transition-state theory on optB88-vdW//r2SCAN+rVV10 gives PH3 adsorbed on non-crystalline SiO2 with 4.1 surface OH groups per square nanometer (A = 1.45 nm², P = 10 Pa) (remark: not checked against measurements; one patch of a glass that a learned potential made; the slab has a lower form) a log10 of the equilibrium fractional coverage by the intact molecule, ignoring reactions (250 °C) of -5.9.

r2SCAN predicts that the F-43m GaAs host with carbon incorporated at 3.12% of the gallium lattice positions (6.9×10²⁰ cm⁻³) (neutral impurities periodically arranged on sites of -43m symmetry, cell dimensions from r2SCAN for the undoped crystal) (remark: not checked against measurements) has a mean nearest-neighbor distance of C of 2.158 Å, a displacement of C from the lattice site of 0.00 Å and a mean nearest-neighbor distance of the replaced atom in the undoped host of 2.454 Å.

PBEsol gives randomly distributed Co_Al substitutional defects in CoAl (cobalt monoaluminide) in Pm-3m (6.1 per 100 lattice sites, i.e. 12% of the Al sublattice, ferromagnetic initialization) a root-mean-square displacement of the atoms from their lattice sites of 0.03 Å and a largest principal strain against the perfect crystal at equal volume (in any cell, uncertain by up to 2 points) of 0.3 %.

PBE0-D3(BJ)//ωB97X-D3(BJ) predicts that the oxo-transfer reaction Pt(CH3)2 + N2O → PtO(CH3)2 + N2 in the gas phase (remark: the same calculation in ωB97M-V missed its lab check on activation energies) has an activation enthalpy at 298 K (from separated reactants, singlet path) of 109.9 kJ/mol.